Calculated properties

| Crystal | Symmetry | Case | Theory | Remark | Surface energy [J/m2] |
|---|---|---|---|---|---|
| trigonal Al₂ScSi₂(101̄1) surface | P3̄m1 | 9.3 Å thick film | r²SCAN | - | 0.89 |
| Au5Cu4Ga2 | C2/m | (100) surface, 12.8 Å film | LDA | doubtful: it includes the strain energy of another functional's geometry | 1.75 |